Simulation summary

Compound  Symmetry  Theory  Incompressibility [GPa]
MgSnO3  R3c  r²SCAN  176